Computed values

Sr4CoNbO8 [Cmmm]; r²SCAN; ΔEf -2.9 eV per atom
Sr4Ta2O9(0001) [P-3c1]; r²SCAN; IP 2.7 eV